First-principles data

## Mg₂Cd₃SeS₄ [Cm]
DFT-r2SCAN results
polycrystalline longitudinal sound velocity: 4.553 km/s
transverse wave speed c_T in a polycrystalline solid: 2.135 km/s
Debye temperature (elastic): 244.9 K

## ZrTeHI [R3m]
BEEF-vdW results
remark: without LO-TO splitting
highest Γ-point phonon frequency: 887 cm^-1

## ScGa₂AlN₄ [Amm2], uniaxially strained by +1.5% along [100]
GW (G0W0@r2SCAN) results
computed lowest direct bandgap: 4.028 eV

## AgLaSn [P6₃/mmc], fixed MgLaSn cell
DFT-PBEsol results
density of states within about 0.2 eV of the Fermi energy: 0.676 states/eV per atom
Drude ħω_p (rms average over x, y and z): 3.120 eV
bare in-plane plasma frequency ω_p,ab: 2.977 eV
bare c-axis plasma frequency ω_p,c: 3.387 eV
directionally averaged resistivity–mean free path product: 20.63 10⁻¹⁶ Ω m²
bulk resistivity × MFP, basal plane: 25.59 10⁻¹⁶ Ω m²